Calculations on monoclinic Cu₂AgZn₂ (C2/m) with r2SCAN meta-GGA yield an Im ε_inter at ħω = 3 eV of 10 and an Im ε_inter at ħω = 5 eV of 4.1.

With r2SCAN meta-GGA, we obtain for tetragonal UAl₂Si (P4/mmm) a ratio of absorption cross-section to particle volume for a small sphere suspended in water at wavelengths of 400 to 700 nm of 14 μm²/μm³ and a ratio of absorption cross-section to particle volume for a small sphere suspended in water at wavelengths of 700 to 1350 nm of 4.6 μm²/μm³.

With HSE06 hybrid DFT, we obtain for orthorhombic AgNTe₂ (Cmmm) a calculated E_gap of 0.0 eV.

Calculations on SnV4Se8 (F-43m) with HSE06 hybrid DFT yield a calculated E_gap of 0.0 eV.

Calculations on tetragonal BaPtCl₄ (I4̄m2) with HSE06 hybrid DFT yield a calculated E_gap of 3.5 eV.

Calculations on orthorhombic Sc₅Rh₆Sn (Cmmm) with r2SCAN meta-GGA yield an electronic density of states N(E_F) with SO coupling of 0.41 per eV per atom.

Calculations on triclinic Ag₁₄Mg₂Te₉ (P1̄) with r²SCAN+rVV10 yield a volume of 25 Å3/atom.

When Cs2Th(NO3)6 (phase not stated) is measured, the refractive index is 1.613 (at 589 nm, greatest principal value). With r²SCAN shifted to the HSE06 gap, we obtain for monoclinic Cs₂Th(NO₃)₆ (P2₁/c) a refractive index for 589 nm light polarised at an angle of 47° to the a-axis of 1.65, a principal refractive index at 589 nm (axis inclined 17° to c) of 1.65 and an index of refraction along b at a wavelength of 589 nm of 1.70.

With r2SCAN meta-GGA, we obtain for orthorhombic MoPt₂ (Cmcm) a distance between nearest platinum atoms of 2.71 Å and a NN Mo–Pt separation of 2.74 Å.

With r2SCAN meta-GGA, we obtain for MgRh6SiAs3 (P-6m2) a ρλ along the worst axis of 20.2 ×10⁻¹⁶ Ω m².

Calculations on orthorhombic V₃MoFe₂ (Cmmm) with r2SCAN meta-GGA yield a ρλ along the worst axis of 13.1 ×10⁻¹⁶ Ω m² and a transport spin polarisation of -32 %.

With r²SCAN+rVV10 shifted to the HSE06 gap, we obtain for orthorhombic Rb₂PtBr₃Cl (Amm2) a real part of the refractive index for E ∥ a at 589 nm of 1.68, an index of refraction along b at a wavelength of 589 nm of 1.91 and a refractive index at 589 nm for light polarized along c of 1.87.

Calculations on Na2SbF6 (P42/mnm) with r²SCAN shifted to the HSE06 gap yield an ordinary index n_o at 589 nm (E ⊥ c) of 1.21 and a refractive index at 589 nm for light polarized along c of 1.31.

Calculations on Rb3PbMg2F9 (P-3m1) with r²SCAN shifted to the HSE06 gap + SOC yield a refractive index in the long-wavelength limit of 1.54, an ε_∞ of 2.37, a refractive index at 589 nm of 1.56, an optical birefringence (λ → ∞) of 0.004, a double refraction for 589 nm light of 0.003 and an Abbe no. of 52.

In experiments on MnPO4 (Pnma), the refractive index is 1.85 (purpurite, single crystal, at 589 nm, least principal value). Calculations on orthorhombic MnPO₄ (Pnma) with r²SCAN+U shifted to the HSE06 gap yield a real part of the refractive index for E ∥ a at 589 nm of 1.97, an index of refraction along b at a wavelength of 589 nm of 2.03 and a refractive index at 589 nm for light polarized along c of 2.07.

With r2SCAN meta-GGA, we obtain for tetragonal ZrCuAs₂ (I4/mmm) a R(450 nm) of 52 %, a R(550 nm) of 55 %, a R(633 nm) of 55 % and a R(650 nm) of 54 %.

Calculations on Au7P10I (P-62m) with r2SCAN meta-GGA yield a modulus of rigidity of 40.5 GPa, a modulus of elasticity in tension of 105 GPa, a Poisson ratio (ν) of 0.30, a density of 7.96 g/cc, a bulk modulus −V(∂P/∂V) of 85.2 GPa and a universal anisotropy factor A_U of 2.4.

Calculations on orthorhombic C₈H₇N₃S₂ (P2₁2₁2₁) with r²SCAN+rVV10 shifted to the HSE06 gap yield a direct optical absorption onset E_onset at 1 μm⁻¹ of 2.91 eV, a calculated absorption onset energy minus bandgap of 0.04 eV, a direct optical absorption onset E_onset at 10 μm⁻¹ of 2.99 eV, an α_dir(589 nm) of 0.00 per μm and a photovoltaic efficiency limit of a 0.5 μm film from direct optical transitions of 5.7 %.

With r²SCAN+rVV10, we obtain for rhombohedral Rb₃Np₃ZrSe₈ (R3̄m) an effective hole mass parallel to the ab plane of 0.83 m0.

With r2SCAN meta-GGA, we obtain for Sr2Pd4AgSb3 (P-4m2) a width of the hyperbolic frequency range of 0.00 eV and a mean imaginary part of the interband dielectric function from 800 to 2500 nm of 22.

With r2SCAN meta-GGA, we obtain for Sr2RhAgN (P4/mmm) an Im ε_inter at ħω = 0.5 eV of 4.6, an Im ε_inter at ħω = 0.75 eV of 2.7, an Im ε_inter at ħω = 1 eV of 6.0, an Im ε_inter at ħω = 1.25 eV of 14, an Im ε_inter at ħω = 1.5 eV of 19 and an Im ε_inter at ħω = 2 eV of 11.

With r²SCAN+U+rVV10, we obtain for AgWCl6 (P-1) a conduction-band density-of-states effective mass of 0.67 m0, an effective DOS N_c (T = 300 K) of 1.4e+19 cm^-3, an energy separation to the next conduction band of the same spin of 0.37 eV, an opposite-spin CB edge relative to the overall CB minimum of 0.73 eV, a m_h* of 1.5 m0 and a m_dh* of 1.1 m0.

Calculations on rhombohedral C₁₂H₁₂CrO₆ (R3) with r²SCAN + SOC yield a magnitude of the valence-band spin splitting of 27 meV and an energy separation of the spin-split conduction bands of 1 meV.

Calculations on tetragonal La₂Cu₄AlSi₃ (P4̄m2) with r2SCAN meta-GGA yield a ratio of absorption cross-section to particle volume for a small sphere suspended in water at wavelengths of 400 to 700 nm of 15 μm²/μm³ and a ratio of absorption cross-section to particle volume for a small sphere suspended in water at wavelengths of 700 to 1350 nm of 7.7 μm²/μm³.